Calculations on a (010)-oriented orthorhombic ordered NiGe0.5Si0.5 surface (space group Pmc21) (11.5 Å film) with r²SCAN+rVV10 yield an average DOS within approximately ±0.2 eV of the Fermi level of 0.502 states/eV per atom.

Calculations on a (11-20)-oriented trigonal ZrTa2C3 surface (space group P-3m1) (9.6 Å film) with PBEsol yield an average DOS within approximately ±0.2 eV of the Fermi level of 0.346 states/eV per atom.